Relaxed structures from a DFT study of these cases:
- a Ga vacancy with added H near the interface of Al2O3 on As-terminated In0.5Ga0.5As(001)
- a Ga vacancy near the interface of Al2O3 on As-terminated In0.5Ga0.5As(001)

They can include metastable forms and reference structures, such as a clean host or a free molecule. Learned potentials proposed many of the starting structures, and made any amorphous part.

A periodic cell (Al58As56Ga23H5In24O81), relaxed in HSE06:
247
Lattice="11.849 0 0 0 11.7451 0 -0.5169 -0.4714 31.2563" pbc="T T T"
As 0.932 0.763 0.235
As 7.957 2.09 0.228
As 4.18 4.767 0.222
As 8.137 7.785 0.272
As 10.707 4.913 0.41
H 5.291 5.795 0.37
As 0.714 6.581 0.506
As 3.473 9.38 0.649
As 9.621 9.734 0.643
In -0.005 2.816 1.557
In 5.811 8.775 1.555
Ga 2.68 11.521 1.603
Ga 8.55 0.051 1.75
In 5.751 2.992 1.694
Ga 2.669 5.797 1.909
Ga 9.041 5.993 1.867
In 11.721 8.681 1.897
As 4.142 1.358 3.013
As 10.122 1.448 3.098
As 7.426 4.465 3.108
As 4.229 7.266 3.196
As 7.273 10.228 3.2
As 1.456 4.185 3.282
As 1.428 10.201 3.314
As 10.178 7.342 3.517
In 5.693 -0.021 4.645
Ga 8.738 2.891 4.584
In 11.628 -0.044 4.672
Ga 2.887 2.798 4.67
In 5.761 5.779 4.687
Ga 2.852 8.725 4.7
In -0.07 5.714 4.777
Ga 8.683 8.816 4.76
As 1.454 1.39 6.125
As 7.354 1.426 6.077
As 4.221 4.266 6.158
As 10.092 4.292 6.155
As 1.51 7.251 6.175
As 7.314 7.297 6.152
As 4.165 10.255 6.178
As 10.072 10.255 6.183
Ga 8.702 -0.023 7.598
In -0.111 2.862 7.632
Ga 2.87 5.773 7.616
Ga 8.729 5.824 7.569
In 11.717 8.749 7.586
Ga 2.797 -0.015 7.66
In 5.797 2.827 7.652
In 5.745 8.761 7.651
As 10.092 7.29 9.026
As 10.111 1.39 9.062
As 7.404 4.332 9.053
As 1.451 4.385 9.098
As 4.175 7.252 9.094
As 1.433 10.238 9.067
As 7.349 10.262 9.081
As 4.162 1.472 9.194
Ga 8.771 2.864 10.512
In 5.847 5.82 10.518
In -0.15 5.896 10.546
Ga 2.679 8.666 10.528
Ga 8.781 8.805 10.496
In 5.733 -0.092 10.605
In -0.14 -0.044 10.557
Ga 2.809 3.04 10.678
As 7.463 7.281 11.932
As 7.38 1.421 11.985
As 1.453 1.464 12.031
As 10.161 4.275 11.982
As 1.541 7.126 12.038
As 4.159 10.062 11.962
As 10.153 10.209 12.038
As 4.377 4.521 12.26
Ga 2.81 -0.154 13.324
Ga 8.688 -0.089 13.424
Ga 8.725 5.707 13.362
In 5.624 8.395 13.428
In -0.107 8.571 13.383
In -0.199 2.804 13.567
In 5.913 2.866 13.591
As 3.873 6.345 14
As 4.194 1.237 14.778
H 2.143 4.845 14.787
As 10.024 7.144 14.839
As 7.29 10.121 14.753
As 1.387 10.234 14.796
As 10.011 1.369 15.041
As 7.406 4.459 15.073
As 1.15 3.952 15.529
In 5.292 5.682 16.194
Ga 8.655 8.692 16.214
In 5.723 -0.224 16.303
In 11.481 11.445 16.406
Ga 2.831 2.301 16.496
Ga 8.714 2.957 16.476
In 11.486 5.885 16.599
Ga 2.507 9.833 16.958
As 6.401 7.856 17.436
H 8.464 0.343 17.722
As 7.344 1.368 17.742
As 4.545 3.519 17.713
As 0.6 8.168 17.659
As 1.83 0.389 17.772
As 10.38 9.511 17.866
As 4.773 9.677 17.958
As 9.994 4.505 18.291
H 0.731 7.862 19.14
Al 3.013 3.935 19.416
O 9.572 -0.217 19.768
O 1.41 4.642 19.761
O 6.876 5.857 19.815
O 0.009 1.932 19.947
Al -0.155 3.724 19.889
Al 6.894 7.785 19.858
Al 8.627 5.673 19.992
Al 1.572 0.989 20.101
O 6.955 9.546 20.147
Al 7.452 1.696 20.182
O 4.451 0.297 20.326
O 8.765 7.447 20.382
Al 10.394 1.056 20.511
O 9.112 2.327 20.53
O 2.745 2.419 20.478
Al 8.312 10.633 20.488
Al 5.575 10.744 20.52
O 3.815 5.127 20.559
O 6.068 2.726 20.714
Al 4.461 1.911 20.76
O 7.072 0.107 20.881
Al 5.468 5.709 20.861
Al 2.131 5.808 21.044
O 5.438 7.472 21.064
O 1.116 -0.151 21.312
O 2.624 7.489 21.402
O 11.158 3.811 21.62
O 8.741 4.932 21.622
O 0.383 6.35 21.6
Al 9.811 8.221 21.653
O -0.329 8.85 21.839
O 9.119 9.857 21.863
Al 9.317 3.294 22.033
Al 4.141 8.279 22
O 4.73 9.991 21.99
O 10.497 0.748 22.288
O 6.228 5.089 22.391
Al 1.07 7.819 22.38
Al 0.619 10.361 22.378
O 4.353 2.646 22.477
Al 6.149 3.286 22.453
O 1.991 4.757 22.52
Al 0.184 4.963 22.645
O 7.775 2.526 22.651
Al 2.726 3.239 22.885
Al 7.902 5.866 22.923
O 9.248 7.143 22.979
O 1.906 9.364 23.029
Al 9.711 10.831 23.21
Al 11.411 1.853 23.336
O 1.244 2.432 23.344
Al 4.782 10.948 23.55
O 5.877 0.73 23.735
O 10.084 2.986 23.692
O 4.092 7.691 23.71
O 11.378 10.695 23.816
O 8.452 -0.002 24.009
Al 7.459 1.457 24.017
O 3.533 0.489 24.122
O 1.227 7.266 24.079
O 7.068 7.022 24.23
O 6.083 3.13 24.305
O 11.437 5.148 24.329
O 8.293 4.831 24.39
O 6.113 9.989 24.362
Al 4.635 1.899 24.463
O 9.025 9.41 24.511
Al 8.788 7.689 24.617
Al 2.567 8.54 24.552
O 3.235 3.282 24.661
Al 5.376 7.16 24.784
O 3.75 9.94 24.835
Al 9.941 4.282 24.909
Al 7.693 10.42 24.95
O -0.039 1.361 25.001
Al 6.655 4.604 25.102
Al 1.498 2.345 25.248
O 5.096 5.459 25.273
Al 0.8 6.081 25.326
Al -0.151 -0.322 25.393
Al 3.013 -0.331 25.668
O 7.885 1.648 25.803
Al 3.594 4.602 25.847
O 2.451 5.869 25.95
O 9.571 6.951 25.945
O 1.341 10.716 25.93
Al 5.304 9.821 25.98
O 2.459 1.267 26.29
O 4.937 1.942 26.274
O 0.968 3.64 26.264
O 5.314 8.065 26.313
O 2.215 8.408 26.308
O 10.311 0.023 26.482
O 9.845 3.435 26.452
Al 9.512 1.646 26.604
O 7.095 10.223 26.584
Al 6.549 2.311 26.768
O 6.802 4.074 26.751
O 0.284 6.694 26.906
O 4.405 11.077 26.87
Al 10.569 7.527 27.247
O 11.135 9.227 27.261
Al 1.127 9.527 27.337
O 3.504 3.829 27.471
Al 2.127 6.959 27.48
Al 3.49 2.008 27.551
Al 1.096 3.633 27.998
Al 5.192 7.592 28.049
Al 10.62 10.8 27.987
O 3.821 6.498 28.242
Al 7.685 9.989 28.246
Al 9.681 3.685 28.304
O 9.371 1.909 28.37
O 6.897 1.99 28.423
Al 6.748 4.826 28.352
O 6.576 6.561 28.44
O 8.407 8.437 28.354
O 0.457 11.098 28.378
O 1.852 2.103 28.622
Al 4.746 11.189 28.636
O 11.341 4.074 28.692
O 1.668 5.262 28.717
O 1.775 8.427 28.652
O 9.04 11.09 28.707
O 8.453 4.888 28.764
O 10.329 6.73 28.835
O 4.695 9.131 28.78
O 4.454 1.308 28.904
Al 3.605 4.871 28.991
O 6.542 11.14 29.004
Al 8.434 6.845 29.109
Al 7.992 0.776 29.207
O 5.423 4.065 29.214
O 2.971 11.017 29.171
Al 1.546 0.432 29.352
Al -0.115 5.697 29.383
Al 3.053 9.259 29.584
Al 5.673 2.326 29.698
H 9.525 9.464 30.47

A periodic cell (Al58As56Ga23H5In24O81, charge -1, net moment 1 μB), relaxed in HSE06:
247
Lattice="11.849 0 0 0 11.7451 0 -0.5169 -0.4714 31.2563" pbc="T T T"
As 0.95 0.745 0.226
As 7.955 2.08 0.225
As 4.165 4.717 0.192
As 8.135 7.749 0.266
As 10.681 4.841 0.389
H 5.269 5.748 0.372
As 0.686 6.511 0.487
As 3.483 9.351 0.635
As 9.617 9.698 0.639
In -0.016 2.768 1.565
In 5.809 8.73 1.559
Ga 2.682 11.483 1.602
Ga 8.546 0.013 1.743
In 5.741 2.952 1.685
Ga 2.651 5.728 1.891
Ga 9.033 5.94 1.854
In 11.716 8.621 1.879
As 4.142 1.314 3.013
As 10.117 1.393 3.1
As 7.414 4.42 3.106
As 4.221 7.194 3.175
As 7.279 10.18 3.2
As 1.445 4.132 3.289
As 1.421 10.142 3.293
As 10.173 7.287 3.504
Ga 8.725 2.836 4.581
In 5.694 11.674 4.646
Ga 2.883 2.744 4.679
In 5.753 5.728 4.698
Ga 2.839 8.648 4.673
In 11.623 11.63 4.67
In 11.755 5.655 4.784
Ga 8.687 8.755 4.766
As 1.45 1.314 6.117
As 7.358 1.369 6.08
As 4.172 10.152 6.133
As 4.211 4.218 6.168
As 10.067 4.232 6.158
As 1.482 7.2 6.169
As 7.328 7.234 6.165
As 10.077 10.189 6.199
Ga 8.706 -0.083 7.615
In 11.717 2.79 7.617
Ga 2.831 5.726 7.619
Ga 8.721 5.754 7.618
In 11.695 8.667 7.631
Ga 2.806 11.605 7.606
In 5.809 2.782 7.658
In 5.757 8.703 7.654
As 4.195 1.295 9.083
As 10.104 1.336 9.078
As 1.464 4.263 9.071
As 7.367 4.303 9.103
As 4.192 7.182 9.078
As 10.095 7.203 9.108
As 1.433 10.165 9.077
As 7.371 10.181 9.094
Ga 8.762 2.831 10.533
Ga 2.824 8.676 10.509
In -0.156 -0.122 10.575
In 5.798 -0.122 10.613
Ga 2.919 2.855 10.55
In -0.118 5.725 10.573
In 5.686 5.657 10.627
Ga 8.709 8.692 10.583
As 1.438 1.415 11.969
As 7.379 1.434 12.034
As 10.123 4.245 12.047
As 7.282 7.226 12.01
As 1.441 7.268 11.982
As 4.218 10.08 11.997
As 3.986 4.388 12.123
As 10.109 10.159 12.052
Ga 2.802 -0.14 13.31
Ga 8.652 5.722 13.401
Ga 8.751 -0.029 13.496
In 5.709 2.924 13.462
In -0.149 2.774 13.572
In 5.657 8.553 13.646
In -0.138 8.665 13.552
As 4.153 1.27 14.797
H 2.169 4.939 14.753
As 3.766 7.035 14.756
As 9.992 7.134 14.875
As 7.392 10.22 14.858
As 1.461 10.268 14.854
As 7.268 4.438 15.027
As 10.13 1.344 15.138
As 1.205 4.01 15.473
Ga 2.937 8.819 16.236
In 5.652 -0.214 16.329
Ga 8.771 8.768 16.307
Ga 8.658 2.942 16.417
In 5.386 5.802 16.434
In -0.091 -0.235 16.62
Ga 2.81 2.374 16.554
In 11.467 5.829 16.595
As 0.764 8.012 17.504
As 6.554 7.969 17.507
H 8.437 0.344 17.714
As 7.317 1.369 17.737
As 4.57 3.541 17.783
As 2.137 0.431 17.87
As 10.63 9.466 17.909
As 4.707 9.635 17.887
As 9.943 4.496 18.279
H 1.051 7.715 18.964
Al 2.995 3.964 19.446
O 9.583 -0.237 19.751
O 1.391 4.665 19.764
O 6.866 5.899 19.843
Al -0.183 3.746 19.869
Al 6.901 7.836 19.901
O -0.013 1.956 19.969
Al 8.619 5.708 19.986
Al 1.561 1.043 20.114
Al 7.458 1.737 20.16
O 6.934 9.598 20.208
O 4.488 0.371 20.335
O 8.763 7.481 20.409
Al 10.388 1.05 20.502
O 9.119 2.33 20.529
Al 8.307 10.67 20.515
O 3.804 5.17 20.576
Al 5.583 10.807 20.557
Al 4.502 1.992 20.732
O 2.727 2.513 20.69
O 6.112 2.798 20.708
O 7.091 0.164 20.905
Al 5.462 5.747 20.884
Al 2.116 5.844 21.05
O 5.434 7.51 21.092
O 1.107 -0.105 21.332
O 2.614 7.524 21.413
O 11.141 3.853 21.601
O 8.737 4.954 21.615
O 0.376 6.383 21.612
Al 9.818 8.252 21.664
O -0.328 8.884 21.859
O 9.119 9.883 21.881
Al 9.327 3.317 22.02
Al 4.128 8.321 22.003
O 4.712 10.038 21.995
O 10.48 0.743 22.286
O 6.236 5.127 22.413
Al 1.064 7.847 22.395
Al 0.623 10.393 22.386
O 4.423 2.663 22.49
Al 6.182 3.323 22.458
O 1.983 4.764 22.506
Al 0.186 4.976 22.635
O 7.794 2.55 22.661
Al 2.709 3.187 22.686
Al 7.918 5.892 22.921
O 9.256 7.17 22.991
O 1.906 9.393 23.041
Al 9.72 10.865 23.217
Al 11.416 1.848 23.32
O 1.238 2.433 23.29
Al 4.783 10.98 23.556
O 10.101 2.994 23.677
O 4.09 7.723 23.713
O 5.884 0.745 23.757
O 11.385 10.726 23.832
O 8.454 0.021 24.02
Al 7.461 1.483 24.023
O 3.53 0.515 24.104
O 1.229 7.288 24.092
O 7.074 7.033 24.249
O 6.115 3.151 24.316
O 11.439 5.166 24.32
Al 4.627 1.945 24.422
O 8.315 4.854 24.386
O 6.112 10 24.355
O 9.027 9.432 24.524
O 3.219 3.292 24.598
Al 8.791 7.712 24.627
Al 2.569 8.564 24.556
Al 5.373 7.178 24.779
O 3.752 9.97 24.838
Al 9.955 4.284 24.894
Al 7.689 10.44 24.945
O -0.013 1.398 24.992
Al 6.669 4.642 25.088
Al 1.538 2.394 25.183
O 5.094 5.473 25.255
Al 0.816 6.073 25.322
Al -0.13 -0.278 25.397
Al 3.016 -0.294 25.656
O 7.892 1.668 25.811
Al 3.585 4.603 25.793
O 2.476 5.901 25.94
O 1.352 10.743 25.936
O 9.57 6.981 25.96
Al 5.3 9.842 25.975
O 0.995 3.688 26.218
O 2.458 1.303 26.267
O 4.932 1.978 26.252
O 5.312 8.086 26.307
O 2.224 8.436 26.312
O 9.859 3.451 26.446
O 10.331 0.057 26.485
Al 9.515 1.669 26.606
O 7.09 10.243 26.581
Al 6.546 2.346 26.747
O 6.814 4.108 26.739
O 0.299 6.703 26.904
O 4.407 11.11 26.863
Al 10.592 7.547 27.24
O 11.145 9.248 27.265
Al 1.137 9.554 27.338
O 3.5 3.852 27.442
Al 3.496 2.032 27.522
Al 2.147 6.983 27.468
Al 1.116 3.658 27.957
Al 5.203 7.616 28.042
Al 10.626 10.823 27.984
O 3.832 6.526 28.246
Al 7.682 10.018 28.242
Al 9.693 3.71 28.301
Al 6.758 4.85 28.336
O 9.372 1.937 28.372
O 6.893 2.024 28.409
O 6.586 6.583 28.424
O 8.396 8.468 28.375
O 0.464 11.121 28.376
O 1.851 2.126 28.6
Al 4.748 11.218 28.625
O 11.359 4.101 28.659
O 1.685 5.285 28.695
O 1.781 8.447 28.651
O 9.041 11.117 28.695
O 8.463 4.914 28.751
O 10.342 6.755 28.828
O 4.706 9.157 28.769
O 4.451 1.336 28.886
Al 3.615 4.887 28.963
O 6.542 11.173 28.995
Al 8.44 6.865 29.098
Al 7.989 0.806 29.192
O 5.425 4.095 29.196
O 2.98 11.035 29.173
Al 1.556 0.456 29.341
Al -0.087 5.724 29.341
Al 3.066 9.275 29.578
Al 5.668 2.354 29.684
H 9.516 9.432 30.465

A periodic cell (Al58As56Ga23H5In24O81, charge -2), relaxed in HSE06:
247
Lattice="11.849 0 0 0 11.7451 0 -0.5169 -0.4714 31.2563" pbc="T T T"
As 0.951 0.753 0.223
As 7.949 2.085 0.213
As 4.162 4.716 0.185
As 8.132 7.75 0.262
As 10.675 4.84 0.386
H 5.266 5.745 0.368
As 0.679 6.513 0.479
As 3.478 9.354 0.632
As 9.614 9.698 0.637
In -0.021 2.77 1.571
In 5.801 8.73 1.567
Ga 2.674 11.483 1.606
Ga 8.542 0.015 1.741
In 5.737 2.948 1.685
Ga 2.645 5.73 1.882
Ga 9.025 5.938 1.854
In 11.708 8.617 1.886
As 4.136 1.313 3.017
As 10.109 1.392 3.101
As 7.406 4.419 3.108
As 4.21 7.191 3.176
As 7.272 10.185 3.2
As 1.442 4.139 3.288
As 1.412 10.141 3.297
As 10.162 7.284 3.508
Ga 8.718 2.834 4.592
Ga 2.877 2.751 4.685
In 5.737 5.722 4.705
Ga 2.83 8.646 4.683
In 11.612 11.628 4.68
In 5.687 11.673 4.659
In 11.748 5.655 4.796
Ga 8.676 8.756 4.774
As 1.44 1.323 6.114
As 7.349 1.371 6.09
As 4.162 10.149 6.141
As 4.203 4.213 6.185
As 10.061 4.229 6.166
As 1.474 7.2 6.18
As 7.307 7.234 6.162
As 10.065 10.187 6.208
Ga 8.698 -0.082 7.635
In 11.713 2.79 7.64
Ga 2.817 5.724 7.642
Ga 8.698 5.754 7.619
Ga 2.798 11.621 7.607
In 5.804 2.778 7.689
In 5.744 8.698 7.676
In 11.684 8.666 7.652
As 4.187 1.284 9.101
As 10.097 1.335 9.096
As 1.467 4.251 9.1
As 7.369 4.303 9.12
As 4.185 7.171 9.103
As 10.061 7.198 9.103
As 1.419 10.198 9.068
As 7.359 10.18 9.107
Ga 2.827 8.731 10.479
In -0.159 -0.105 10.618
In 5.788 -0.136 10.65
Ga 2.925 2.832 10.606
Ga 8.76 2.826 10.574
In 11.638 5.661 10.551
Ga 8.69 8.69 10.613
In 5.686 5.638 10.668
As 1.247 7.404 11.832
As 1.422 1.424 12.021
As 7.269 7.227 12.042
As 4.213 10.053 12.035
As 7.369 1.427 12.06
As 10.13 4.199 12.117
As 10.081 10.178 12.072
As 4 4.367 12.166
H 2.17 6.558 12.675
Ga 2.805 -0.138 13.337
Ga 8.655 5.723 13.423
Ga 8.754 -0.012 13.523
In 5.701 2.898 13.496
In -0.208 8.701 13.6
In -0.028 2.866 13.737
In 5.639 8.516 13.732
As 4.128 1.273 14.847
As 3.77 6.954 14.854
As 10.003 7.095 14.923
As 1.473 10.244 14.876
As 7.398 10.218 14.877
As 10.165 1.354 15.144
As 7.277 4.419 15.051
As 1.56 4.315 15.229
In 5.641 -0.22 16.344
Ga 2.909 8.767 16.29
Ga 8.784 8.758 16.327
Ga 8.697 2.943 16.432
Ga 2.673 2.487 16.497
In -0.251 5.701 16.51
In 5.41 5.749 16.51
In -0.08 -0.242 16.639
As 0.737 7.963 17.511
As 6.564 7.96 17.526
H 8.452 0.328 17.709
As 7.337 1.356 17.724
As 4.558 3.451 17.819
As 2.145 0.484 17.853
As 10.638 9.452 17.924
As 4.72 9.628 17.921
As 9.962 4.515 18.262
H 1.046 7.684 18.972
Al 2.978 3.966 19.434
O 9.583 -0.246 19.761
O 1.382 4.671 19.767
Al -0.192 3.742 19.856
O 6.875 5.893 19.854
Al 6.909 7.831 19.909
O -0.017 1.953 19.974
Al 8.63 5.702 19.975
Al 1.561 1.041 20.105
Al 7.467 1.73 20.136
O 6.938 9.587 20.231
O 4.483 0.389 20.344
O 8.768 7.474 20.417
Al 10.389 1.044 20.499
O 9.122 2.321 20.532
Al 8.301 10.667 20.518
Al 5.564 10.803 20.514
O 3.8 5.173 20.571
Al 4.514 2.033 20.65
O 2.708 2.523 20.71
O 6.144 2.81 20.697
O 7.084 0.162 20.887
Al 5.462 5.739 20.88
Al 2.114 5.846 21.046
O 5.436 7.499 21.1
O 1.103 -0.104 21.331
O 2.612 7.525 21.416
O 11.146 3.843 21.602
O 8.748 4.952 21.612
O 0.374 6.383 21.617
Al 9.819 8.254 21.662
O -0.328 8.884 21.861
O 9.12 9.884 21.888
Al 9.329 3.313 22.015
Al 4.131 8.321 21.994
O 4.702 10.038 21.98
O 10.482 0.739 22.288
Al 6.188 3.317 22.445
O 6.242 5.124 22.417
Al 1.063 7.846 22.396
Al 0.622 10.393 22.381
O 4.436 2.673 22.465
O 1.987 4.763 22.502
Al 2.71 3.173 22.625
Al 0.192 4.969 22.628
O 7.802 2.553 22.67
Al 7.925 5.889 22.908
O 9.256 7.171 22.992
O 1.902 9.394 23.043
Al 9.727 10.881 23.205
Al 11.425 1.854 23.306
O 1.246 2.436 23.278
Al 4.784 10.986 23.533
O 10.106 2.991 23.675
O 4.089 7.728 23.71
O 5.886 0.745 23.759
O 11.386 10.725 23.832
O 8.455 0.018 24.019
Al 7.463 1.482 24.02
O 3.53 0.521 24.092
O 1.231 7.289 24.095
O 6.116 3.153 24.314
O 11.442 5.165 24.316
O 7.074 7.024 24.255
O 6.11 9.997 24.342
Al 4.626 1.955 24.401
O 8.322 4.856 24.379
Al 2.571 8.567 24.549
O 9.026 9.425 24.535
O 3.224 3.291 24.589
Al 8.79 7.707 24.628
Al 5.372 7.181 24.773
O 3.751 9.977 24.83
Al 9.958 4.283 24.885
Al 7.687 10.434 24.932
O -0.003 1.404 24.98
Al 6.669 4.654 25.069
Al 1.552 2.403 25.161
O 5.091 5.478 25.25
Al 0.822 6.066 25.317
Al -0.124 -0.268 25.388
Al 3.018 -0.286 25.644
O 7.897 1.672 25.806
Al 3.586 4.602 25.779
O 2.482 5.905 25.938
O 1.354 10.749 25.935
O 9.571 6.978 25.963
Al 5.296 9.849 25.96
O 4.932 1.981 26.243
O 1.003 3.696 26.206
O 2.458 1.308 26.259
O 5.309 8.092 26.302
O 2.228 8.443 26.309
O 9.863 3.456 26.441
O 10.34 0.067 26.481
Al 9.518 1.675 26.598
O 7.084 10.249 26.571
Al 6.545 2.358 26.728
O 6.816 4.119 26.724
O 0.305 6.703 26.902
O 4.405 11.113 26.857
Al 10.599 7.548 27.232
O 11.149 9.25 27.262
Al 1.141 9.56 27.333
O 3.501 3.856 27.435
Al 3.501 2.036 27.508
Al 2.152 6.989 27.46
Al 1.121 3.661 27.945
Al 5.205 7.623 28.035
Al 10.629 10.828 27.975
O 3.834 6.532 28.244
Al 7.68 10.026 28.23
Al 9.695 3.715 28.293
Al 6.76 4.856 28.322
O 9.374 1.943 28.366
O 6.893 2.033 28.393
O 6.588 6.589 28.416
O 8.391 8.476 28.375
O 0.465 11.123 28.376
O 1.851 2.129 28.592
O 11.362 4.106 28.649
O 1.785 8.452 28.647
Al 4.749 11.225 28.616
O 8.464 4.92 28.742
O 1.689 5.287 28.69
O 9.041 11.124 28.682
O 10.343 6.761 28.822
O 4.708 9.162 28.768
O 4.452 1.342 28.878
Al 3.617 4.891 28.955
O 6.542 11.182 28.984
Al 8.44 6.871 29.091
Al 7.989 0.815 29.178
O 5.428 4.103 29.186
O 2.982 11.041 29.171
Al 1.558 0.462 29.337
Al -0.083 5.728 29.33
Al 3.068 9.281 29.577
Al 5.671 2.361 29.671
H 9.515 9.434 30.463

A periodic cell (Al58As56Ga23H5In24O81, charge +3, net moment 1 μB), relaxed in HSE06:
247
Lattice="11.849 0 0 0 11.7451 0 -0.5169 -0.4714 31.2563" pbc="T T T"
As 0.928 0.757 0.25
As 7.967 2.086 0.228
As 4.186 4.762 0.213
As 8.186 7.762 0.281
As 10.723 4.932 0.401
H 5.274 5.816 0.35
As 0.727 6.593 0.457
As 9.634 9.74 0.621
As 4.018 9.968 0.637
In 0.002 2.838 1.535
Ga 2.669 -0.008 1.73
Ga 8.578 0.063 1.726
In 5.795 3.038 1.655
In 6.019 8.683 1.671
In 11.731 8.687 1.847
Ga 2.652 5.768 1.858
Ga 9.093 6.003 1.886
As 4.213 1.458 3.064
As 10.146 1.467 3.075
As 7.462 4.491 3.09
As 4.202 7.302 3.117
As 1.47 4.193 3.271
As 1.476 10.191 3.253
As 7.365 10.261 3.252
As 10.232 7.374 3.514
In 5.741 0.005 4.639
In 11.68 -0.023 4.614
Ga 8.77 2.914 4.56
In 5.823 5.852 4.633
Ga 2.928 2.868 4.681
Ga 2.894 8.765 4.675
In -0.031 5.737 4.751
Ga 8.771 8.854 4.777
As 1.497 1.408 6.087
As 7.406 1.447 6.059
As 10.133 4.315 6.121
As 4.27 4.359 6.122
As 1.546 7.286 6.135
As 7.401 7.322 6.146
As 4.212 10.272 6.146
As 10.156 10.293 6.183
Ga 2.837 -0.002 7.602
Ga 8.763 0.009 7.577
In -0.099 2.861 7.575
In 5.843 2.88 7.58
Ga 2.906 5.836 7.572
Ga 8.827 5.844 7.57
In -0.085 8.76 7.569
In 5.826 8.806 7.597
As 7.481 4.336 8.996
As 1.494 4.383 9.01
As 4.253 7.295 9.028
As 1.455 10.278 9.032
As 10.152 1.412 9.059
As 4.215 1.478 9.094
As 10.212 7.29 9.091
As 7.427 10.277 9.059
In 5.911 5.82 10.402
Ga 2.863 8.812 10.391
In 5.837 -0.001 10.524
Ga 8.81 2.89 10.492
Ga 2.821 2.986 10.53
Ga 8.831 8.813 10.494
In -0.123 -0.035 10.551
In -0.045 5.782 10.576
As 7.451 7.28 11.895
As 4.191 10.224 11.877
As 1.44 1.52 11.986
As 7.389 1.51 11.994
As 10.163 4.298 12.016
As 4.3 4.498 11.983
As 1.662 7.316 11.964
As 10.183 10.208 12.045
In 5.517 8.425 13.219
Ga 2.791 -0.077 13.269
Ga 8.661 -0.073 13.413
Ga 8.714 5.762 13.354
As 3.446 6.356 13.409
In 5.787 2.933 13.534
In -0.081 8.628 13.479
In -0.209 2.805 13.581
As 7.226 10.103 14.68
As 4.183 1.248 14.761
H 2.125 4.836 14.8
As 10.057 7.128 14.835
As 1.388 10.332 14.778
As 9.961 1.399 15.032
As 7.323 4.49 15.029
As 1.12 3.963 15.549
Ga 8.715 8.775 16.106
In 5.727 -0.22 16.295
In 11.461 -0.229 16.415
Ga 2.759 2.282 16.434
Ga 8.647 2.97 16.484
In 11.468 5.887 16.661
In 5.62 5.558 16.778
Ga 2.48 9.845 16.923
As 6.428 7.97 17.427
As 0.578 8.206 17.635
H 8.469 0.377 17.726
As 4.488 3.41 17.738
As 1.826 0.395 17.772
As 7.317 1.366 17.77
As 10.356 9.555 17.831
As 4.711 9.703 17.949
As 9.943 4.497 18.289
H 0.719 7.951 19.122
Al 2.974 3.913 19.458
O 9.548 -0.236 19.767
O 1.374 4.629 19.756
O 6.817 5.856 19.771
O -0.02 1.919 19.941
Al -0.19 3.708 19.895
Al 6.863 7.802 19.881
Al 8.574 5.671 19.996
Al 1.536 0.977 20.11
O 6.917 9.564 20.146
Al 7.421 1.702 20.24
O 4.438 0.276 20.317
O 8.712 7.443 20.39
Al 10.368 1.038 20.519
O 9.093 2.321 20.521
O 2.723 2.388 20.465
O 3.784 5.127 20.543
Al 8.29 10.632 20.511
Al 5.57 10.753 20.592
O 6.01 2.719 20.716
Al 4.422 1.873 20.806
O 7.058 0.108 20.928
Al 5.432 5.712 20.87
Al 2.094 5.805 21.053
O 5.412 7.476 21.066
O 1.096 -0.182 21.299
O 2.598 7.478 21.417
O 11.117 3.818 21.611
O 8.689 4.923 21.611
O 0.357 6.341 21.609
Al 9.787 8.203 21.667
O -0.355 8.834 21.853
O 9.092 9.835 21.869
Al 9.289 3.289 22.029
Al 4.107 8.272 22.024
O 4.704 9.982 22.016
O 10.477 0.734 22.288
O 6.192 5.084 22.384
Al 1.042 7.803 22.412
Al 0.599 10.344 22.387
O 4.308 2.63 22.493
Al 6.108 3.284 22.46
O 1.959 4.735 22.514
O 7.734 2.505 22.62
Al 0.152 4.952 22.65
Al 2.689 3.231 22.929
Al 7.872 5.858 22.932
O 9.231 7.121 22.983
O 1.879 9.344 23.054
Al 9.685 10.792 23.232
Al 11.372 1.828 23.358
O 1.207 2.411 23.366
Al 4.752 10.929 23.582
O 5.846 0.716 23.728
O 10.046 2.972 23.684
O 4.067 7.674 23.726
O 11.361 10.69 23.823
O 8.424 -0.021 24.003
Al 7.433 1.437 24.002
O 3.505 0.467 24.141
O 1.202 7.24 24.111
O 7.049 7.018 24.225
O 6.058 3.114 24.303
O 11.412 5.124 24.335
O 8.263 4.814 24.387
O 6.087 9.977 24.38
Al 4.609 1.877 24.473
O 9.004 9.399 24.515
Al 8.767 7.676 24.62
Al 2.538 8.517 24.585
O 3.211 3.268 24.681
Al 5.36 7.146 24.791
Al 9.911 4.266 24.906
O 3.722 9.916 24.862
O -0.088 1.355 25.033
Al 7.669 10.411 24.963
Al 6.635 4.579 25.112
Al 1.46 2.33 25.268
O 5.084 5.444 25.281
Al -0.175 -0.341 25.405
Al 0.783 6.03 25.35
Al 2.983 -0.351 25.688
O 7.869 1.628 25.79
Al 3.584 4.589 25.857
O 9.55 6.934 25.947
O 2.445 5.859 25.966
Al 5.282 9.803 25.999
O 1.312 10.696 25.958
O 2.428 1.251 26.303
O 4.918 1.915 26.28
O 0.949 3.647 26.268
O 5.304 8.045 26.323
O 9.826 3.414 26.444
O 2.189 8.391 26.354
O 10.279 -0.016 26.487
Al 9.5 1.621 26.588
O 7.072 10.218 26.599
Al 6.535 2.281 26.761
O 6.786 4.044 26.756
O 0.267 6.651 26.941
O 4.38 11.059 26.889
Al 10.555 7.505 27.24
O 11.118 9.199 27.28
Al 1.1 9.508 27.367
O 3.493 3.807 27.475
Al 2.118 6.927 27.498
Al 3.474 1.989 27.55
Al 1.079 3.615 28.003
Al 5.192 7.56 28.05
Al 10.589 10.773 27.992
Al 9.667 3.663 28.285
O 3.813 6.479 28.262
Al 7.653 9.979 28.261
O 9.356 1.887 28.36
O 6.879 1.966 28.42
Al 6.737 4.788 28.356
O 6.569 6.524 28.449
O 8.358 8.424 28.375
O 0.422 11.074 28.408
O 1.829 2.087 28.628
Al 4.731 11.188 28.645
O 11.322 4.062 28.687
O 1.664 5.241 28.719
O 1.75 8.393 28.71
O 9.018 11.069 28.725
O 8.441 4.858 28.77
O 10.294 6.718 28.828
O 4.68 9.091 28.793
O 4.426 1.29 28.917
Al 3.599 4.845 28.986
O 6.516 11.13 29.024
Al 8.409 6.816 29.077
Al 7.987 0.766 29.195
O 5.408 4.038 29.222
O 2.942 10.99 29.17
Al 1.523 0.42 29.346
Al -0.125 5.7 29.325
Al 3.048 9.236 29.554
Al 5.66 2.301 29.688
H 9.513 9.449 30.44
